Computed values

1. K2NiF4-type Ca2O4Si, Pd_Ca, Pd doping level: 10%: HSE06 a 3.550 Å, lattice parameter c 11.73 Å, average distance from the dopant site to its 9 nearest neighbors 2.514 Å, ΔV_atom/V_atom -0.403 %
2. Co-Pd-Ni compound CoPdNi2 in P4/mmm, No. 123: PBEsol lowest Γ-point phonon frequency excluding acoustic modes (imaginary reported as negative) 125.2 cm⁻¹
3. Pt-Ag compound PtAg3 in Pm-3m, No. 221, Sb_Ag, sublattice concentration 1/24: HSE06 substitution energy E_sub -0.99 eV
4. Li, (0001) film, about 15 Å thick, with Mg for the outermost Li: AM05 DOS near E_F (about ±0.2 eV) 0.519 states/eV per atom